crystal; space group; case; method; remark; result
YAuSi; P63mc; -; DFT-PBE; -; ΔHf -0.8 eV atom⁻¹
Cu2ZnSiSe4; Pnma; -; r2SCAN+rVV10; -; ΔHf -0.4 eV atom⁻¹
Ce(NH2)N; P-1; spin-restricted; r2SCAN+rVV10; -; theoretical direct band gap 1.50 eV
UO2Cl2; Pnma; -; hybrid DFT (HSE06); -; theoretical direct band gap 3.43 eV
Cu2ZrGeS4; Pm; -; DFT (r2SCAN); -; E_compound − E_competing phases 52 meV/atom
Ba2DyCu4O8; Cmmm; O self-interstitial; DFT (r2SCAN); 4f moments left out; "single-atom oxygen binding energy in the host -0.53 eV; volume occupied by a single inserted O atom 3.4 Å³; change in total magnetic moment of the cell on adding one O atom 0.52 Bohr magnetons; magnitude of the volume change on inserting one O atom 3.4 Å³"
NiGe2; Cmce; -; DFT-PBEsol; -; net magnetization 0.0 μ_B/atom
Si(001) slab with an additional 1 Al and 2 O (model 083788); -; -; PBEsol; -; energy referenced to the starting point 0.62 eV